Computed values

Task: estimate the MS-PBEl result for a tetragonal Ba3Mg2(101) slab in No. 123 (8.4 Å film).
Answer: calculated Eg 0.0 eV

Q: What does HSE06 give for monoclinic Sc8Ag3AuHg2Al2 in No. 8?
A: The calculated Eg is 0.0 eV.